Task: estimate the DFT (PBEsol) result for MgHg2Se2Te (Imm2).
Answer: formation enthalpy -0.45 eV/atom

Task: estimate the hybrid DFT (HSE06) result for tetragonal GaLa<sub>2</sub>Pd (P4/mmm) (remark: doubtful: it includes the strain energy of another functional's geometry).
Answer: formation enthalpy -0.74 eV/atom

Task: estimate the PET-OMat-S (machine-learned potential) result for tetragonal Ga<sub>3</sub>GeIr<sub>4</sub> (P4/mmm).
Answer: formation enthalpy -0.28 eV/atom

Q: What does hybrid DFT (HSE06) give for monoclinic Se<sub>4</sub>TaTe<sub>2</sub>Zr<sub>2</sub> (C2/m)?
A: The formation enthalpy is -1.14 eV/atom.